Simulation summary

Crystal, System, Theory, Remark, Smallest-magnitude ¹¹B A-tensor principal component [MHz], Middle ¹¹B hyperfine tensor eigenvalue (ordered by magnitude) [MHz], ¹¹B hyperfine tensor eigenvalue of largest magnitude [MHz], Core spin-polarisation contribution to the ¹¹B Fermi contact term [MHz]
cubic boron nitride, "C atom occupying a N lattice site adjacent to a Si atom occupying a B lattice site, charge +1, spin 1/2, about C3v symmetry, nucleus: B with 3 N at 1.56 to 1.58 Å and 1 C at 1.57 Å, 1.57 Å from the atom with the most spin, mean of 3 alike", HSE06, probably depends on the cell's size; in a test radical the isotropic part was over 25% off the all-electron value, -8.36, -13.7, -15.5, -0.85